Calculated properties

| crystal | functional | remark | result |
|---|---|---|---|
| Ba<sub>2</sub>ZrO<sub>4</sub>(110) [I4/mmm] grown on CdZnTe<sub>2</sub>(100) [P-4m2] [zincblende (110)] | r²SCAN+rVV10 | - | separation work 0.664 J m-2; minimum atom–atom distance between film and substrate 1.91 Å; interface dipole barrier -0.838 eV |
| SrZrO<sub>3</sub>(010) [Pnma] grown on BaSnO<sub>3</sub>(100) [Pm-3m] | r²SCAN+rVV10 | - | separation work 3.10 J m-2; minimum atom–atom distance between film and substrate 2.02 Å; interface dipole barrier -1.51 eV |
| AlPO<sub>4</sub>(10-10) [P3<sub>1</sub>21] grown on IrF<sub>3</sub>(01-12) [R-3c], lattice match 2 | r²SCAN+rVV10 | - | separation work 1.28 J m-2; minimum atom–atom distance between film and substrate 1.73 Å; interface dipole barrier 0.963 eV |
| Ag(100) [Fm-3m] grown on SrHfO<sub>3</sub>(010) [Pnma] | r²SCAN+rVV10 | this method failed a lab check: work of separation | separation work 1.12 J m-2 |